DFT (r2SCAN) gives a Ga atom (bonded to 4 O; to 5 O without the defect; 2.13 Å from the defect) at an O vacancy holding one H (charge +1; as H on metal; the missing O was bonded to 2 Ga and 1 Zn; nearest metals Ga at 1.7 Å, Zn at 1.8 Å, Ga at 2.1 Å, Zn at 3.6 Å and In at 3.6 Å) in amorphous InGaZnO<sub>4</sub> generated with a cooling rate of 3 K/ps (remark: not checked against measurements; a learned potential made the glass; includes a lasting rearrangement of the glass; without the cell's charged background, about 0.2 eV higher per unit of positive charge; with the core hole its sign may differ) an initial-state Ga 1s binding-energy shift (relative to its element's mean in the defect-free film) of 0.19 eV and an initial-state Ga 1s binding-energy shift (relative to the same atom without the defect) of 0.25 eV. DFT (r2SCAN) predicts that a Ga atom (bonded to 5 O; 2.91 Å from the defect) (the lower in shift of 2 such) at an O vacancy holding two H (charge 0; as two H on metals; the missing O was bonded to 3 Ga; nearest metals Ga at 1.6 Å, Ga at 1.8 Å, Ga at 2.7 Å, Ga at 2.8 Å and Ga at 3.4 Å) in amorphous Ga2O3 (remark: not checked against measurements; a learned potential made the glass; with the core hole its sign may differ) has an initial-state Ga 1s binding-energy shift (relative to its element's mean in the defect-free film) of -0.21 eV and an initial-state Ga 1s binding-energy shift (relative to the same atom without the defect) of -0.04 eV.